Computed values

* cyclo[CH(SiCl2)CHCHCHCH](a) → Cp(a) + SiCl2(a) step on a CoSi(100) slab with mixed Co–Si termination: harmonic transition-state theory on RPBE//rev-vdW-DF2 log₁₀ of the forward rate constant kf (s⁻¹) at 200 °C 8.3, log₁₀ of the forward rate constant kf (s⁻¹) at 300 °C 9.2, log₁₀ of the forward rate constant kf (s⁻¹) at 400 °C 9.8, common logarithm of the rate constant of the back reaction in s⁻¹ per site, at 300 °C and unit coverages 10.4